* monoclinic zirconium oxide, Sc-Cl pair (Sc_{Zr}–Cl_{O}), charge +1, spin 1/2, on the O site with 3 Zr at a mean 2.09 Å, about C1 symmetry, nucleus: O with 3 Zr at 2.04 to 2.17 Å, 2.65 Å from the atom with the most spin: DD-PBE0 on HSE06 geometries (remark: this charge is never the stable one) a_iso(¹⁷O) -8.70 MHz, axial component of the ¹⁷O hyperfine tensor, (A∥ − A_iso)/2 -9.07 MHz, ¹⁷O quadrupolar coupling constant CQ -0.88 MHz, spin density integrated over the atom's Voronoi cell 0.052 electrons
* monoclinic hafnium dioxide (No. 14), Cu-Sn pair (Cuᵢ–Sn_{Hf}), charge 0, spin 1/2, about C1 symmetry, nucleus: O with 3 Hf at 2.12 to 2.26 Å and 1 Sn at 2.21 Å, 2.21 Å from the atom with the most spin: DD-PBE0 on HSE06 geometries (remark: this charge is never the stable one) a_iso(¹⁷O) -58.5 MHz, axial component of the ¹⁷O hyperfine tensor, (A∥ − A_iso)/2 -7.13 MHz, ¹⁷O quadrupolar coupling constant CQ -1.94 MHz, spin density integrated over the atom's Voronoi cell 0.055 electrons
* α-aluminium oxide (No. 167), Ir at an interstitial site, charge -2, spin 1/2, about C1 symmetry, nucleus: O with 4 Al at 1.81 to 2.14 Å, 4.48 Å from the atom with the most spin: r²SCAN on HSE06 geometries (remark: a lower, rearranged state exists; in a test radical the isotropic part was over 25% off the all-electron value) a_iso(¹⁷O) -11.9 MHz, axial component of the ¹⁷O hyperfine tensor, (A∥ − A_iso)/2 -2.50 MHz